formula	space group	system	method	result
CS2	P42/mnm	-	AFQMC	cohesive energy 4.179 eV/atom
OsRh8Ru	P2/m	under biaxial strain of -2% in the (100) plane	r²SCAN	longest center-to-vertex distance in the Os coordination polyhedron 2.696 angstrom; ε⊥ (normal to the (100) plane) 1.166 %